DFT results

DFT (PBEsol) predicts that the band of the Si-O stretch of OH bonded to Si (mixed with the antisymmetric Si-O stretch of OH bonded to Si; the higher in wavenumber of 2 such; 3 modes per cell) at the reacting site after the step O-H* + HfCl4 → O-HfCl3* + HCl on α-quartz SiO2(0001) with a geminal silanol density of 9.7 nm⁻² (1.4 nm² cell) (remark: such values missed their lab check in r2SCAN+rVV10; the product may have lower forms) has an intensity-weighted average harmonic wavenumber of 949 cm⁻¹.